Task: estimate the PBEsol on r2SCAN geometries result for Mg on Si's site (3.2 Å into the amorphous SiO2 from the electrode's outer plane; nearest its centre are Mg at 0.0 Å, O at 1.8 Å and O at 2.0 Å) in a stack of amorphous SiO2 layer between (110)-oriented molybdenum electrodes with an additional 1.8 oxygen atoms per square nanometre (remark: atoms' shifts narrowly missed their lab check; one small model of the interface; the stack has a lower, rebuilt form; includes a wider rearrangement of the stack).
Answer: defect-induced initial-state Mo 3d CLS of a single atom at 3.9 Å from the centre of the defect 0.44 eV, defect-induced initial-state O 1s CLS of a single atom at 4.0 Å from the centre of the defect -0.06 eV and defect-induced initial-state O 1s CLS of a single atom at 4.1 Å from the centre of the defect 0.06 eV